Simulation summary

Formula & Symmetry & Functional & Density of states N(E) averaged over approximately EF ± 0.4 eV [states/eV per atom] & Spin polarisation near the Fermi level [%] & Maximum spin magnetic moment on a single atom [μ_B] \\
\hline
NbWV2O8 & Imm2 & r²SCAN & 0.275 & 70.98 & 1.886 \\